Computed values

WPt9Zn2 (P4/mmm) by r2SCAN -> states at the Fermi level per eV per atom of its element (W 5d) 0.70, states at the Fermi level per eV per atom of its element (Pt 5d) 0.65, states at the Fermi level per eV per atom of its element (Zn 3d) 0.008
Al6Co5Fe (Cmmm, orthorhombic) by r2SCAN -> states at the Fermi level per eV per atom of its element (Fe 3d) 0.28, states at the Fermi level per eV per atom of its element (Co 3d) 0.27, states at the Fermi level per eV per atom of its element (Al 3p) 0.060
CuPd2Sc (Fm-3m, cubic) by r2SCAN -> states at the Fermi level per eV per atom of its element (Sc 3d) 0.63, states at the Fermi level per eV per atom of its element (Pd 4d) 0.28, states at the Fermi level per eV per atom of its element (Cu 3d) 0.12
BrLa4P2Se (P2/m, monoclinic) by r2SCAN+rVV10 -> states at the Fermi level per eV per atom of its element (La 5d) 0.65, states at the Fermi level per eV per atom of its element (La 4f) 0.11, states at the Fermi level per eV per atom of its element (P 3p) 0.049, states at the Fermi level per eV per atom of its element (Se 4p) 0.062, states at the Fermi level per eV per atom of its element (Br 4p) 0.041
Gd3OZn (Pm-3m, cubic) by r2SCAN -> states at the Fermi level per eV per atom of its element (Gd 5d) 0.67, states at the Fermi level per eV per atom of its element (Gd 4f) 0.036, states at the Fermi level per eV per atom of its element (Zn 3d) 0.012, states at the Fermi level per eV per atom of its element (O 2p) 0.029
Ir6Mg5Si (Immm, orthorhombic) by r2SCAN -> states at the Fermi level per eV per atom of its element (Ir 5d) 0.53, states at the Fermi level per eV per atom of its element (Si 3p) 0.23
Zr4Co3Ge (Pm) by r2SCAN -> states at the Fermi level per eV per atom of its element (Zr 4d) 0.56, states at the Fermi level per eV per atom of its element (Co 3d) 0.47, states at the Fermi level per eV per atom of its element (Ge 4s) 0.020, states at the Fermi level per eV per atom of its element (Ge 4p) 0.27
AlGa5 (Cmmm, orthorhombic) by r2SCAN -> states at the Fermi level per eV per atom of its element (Ga 4s) 0.11, states at the Fermi level per eV per atom of its element (Ga 4p) 0.21, states at the Fermi level per eV per atom of its element (Al 3p) 0.20
Al2Cu4Pa (I4/mmm, tetragonal) by r2SCAN -> states at the Fermi level per eV per atom of its element (Pa 6d) 0.38, states at the Fermi level per eV per atom of its element (Pa 5f) 2.11, states at the Fermi level per eV per atom of its element (Cu 3d) 0.066, states at the Fermi level per eV per atom of its element (Al 3p) 0.16
PdSb2Sr6 (P-62m, hexagonal) by r2SCAN+rVV10 -> states at the Fermi level per eV per atom of its element (Sr 4d) 0.37, states at the Fermi level per eV per atom of its element (Pd 4d) 0.062, states at the Fermi level per eV per atom of its element (Sb 5s) 0.008, states at the Fermi level per eV per atom of its element (Sb 5p) 0.11
LaNiRhSi2 (I-4m2, tetragonal) by r2SCAN -> states at the Fermi level per eV per atom of its element (La 5d) 0.65, states at the Fermi level per eV per atom of its element (La 4f) 0.070, states at the Fermi level per eV per atom of its element (Ni 3d) 0.57, states at the Fermi level per eV per atom of its element (Rh 4d) 0.60, states at the Fermi level per eV per atom of its element (Si 3p) 0.32
Ti2PtZn (I4/mmm) by r2SCAN -> states at the Fermi level per eV per atom of its element (Ti 3d) 0.96, states at the Fermi level per eV per atom of its element (Pt 5d) 0.34, states at the Fermi level per eV per atom of its element (Zn 3d) 0.022
NbCoNiPt (Pmmm) by r2SCAN -> states at the Fermi level per eV per atom of its element (Nb 4d) 0.50, states at the Fermi level per eV per atom of its element (Co 3d) 0.26, states at the Fermi level per eV per atom of its element (Ni 3d) 0.22, states at the Fermi level per eV per atom of its element (Pt 5d) 0.12
Ba2SrSn2Sb4 (C2/m) by r2SCAN+rVV10 -> states at the Fermi level per eV per atom of its element (Ba 5d) 0.28, states at the Fermi level per eV per atom of its element (Sr 4d) 0.12, states at the Fermi level per eV per atom of its element (Sn 5s) 0.19, states at the Fermi level per eV per atom of its element (Sn 5p) 0.21, states at the Fermi level per eV per atom of its element (Sb 5s) 0.027, states at the Fermi level per eV per atom of its element (Sb 5p) 0.25
CaPt2Sn2 (P2_1/m, monoclinic) by r2SCAN -> states at the Fermi level per eV per atom of its element (Ca 3d) 0.31, states at the Fermi level per eV per atom of its element (Pt 5d) 0.23, states at the Fermi level per eV per atom of its element (Sn 5s) 0.051, states at the Fermi level per eV per atom of its element (Sn 5p) 0.42
Fe3NiRh4 (Pmmm, orthorhombic) by r2SCAN -> states at the Fermi level per eV per atom of its element (Fe 3d) 0.60, states at the Fermi level per eV per atom of its element (Ni 3d) 1.47, states at the Fermi level per eV per atom of its element (Rh 4d) 0.30